First-principles data

Calculations on an O atom (bonded to 2 In and 1 Ga; 3.32 Å from the defect) at an O vacancy holding two H (charge +2; as one H on metal and a hydroxyl; the missing O was bonded to 2 In and 2 Zn; nearest metals Zn at 1.9 Å, Zn at 2.0 Å, In at 2.3 Å, In at 2.7 Å and Ga at 3.5 Å) in InGaZnO4 (amorphous, low density, 5.24 g/cm³) with LAK on r2SCAN geometries (remark: such values missed their lab check; a learned potential made the glass) yield a C_Q (e²qQ/h) of ¹⁷O of 4.43 MHz. With LAK on r2SCAN geometries, we obtain for an O atom (bonded to 1 In and 2 Ga; 2.74 Å from the defect) at an O vacancy (charge +2; the missing O was bonded to 2 In and 1 Ga; nearest metals In at 2.4 Å, In at 2.5 Å, Ga at 3.0 Å, In at 3.2 Å and Ga at 3.4 Å) in a-In-Ga-O (cation ratio In:Ga = 3:1) (remark: such values missed their lab check; a learned potential made the glass) a C_Q (e²qQ/h) of ¹⁷O of 4.76 MHz. Calculations on an O atom (bonded to 3 In and 1 Zn; 3.89 Å from the defect) at interstitial H (charge -1; as a hydroxyl; nearest metals In at 2.4 Å, In at 2.5 Å, In at 2.8 Å, In at 2.9 Å and In at 2.9 Å) in amorphous In-Ga-Zn oxide (In:Ga:Zn = 4:1:1) with HSE06 on r2SCAN geometries (remark: such values missed their lab check; a learned potential made the glass; it may ionize in a larger cell; metals trap two of the electrons, and in HSE06 such forms are almost never as stable as charge +1; includes a lasting rearrangement of the glass) yield a C_Q (e²qQ/h) of ¹⁷O of -2.81 MHz.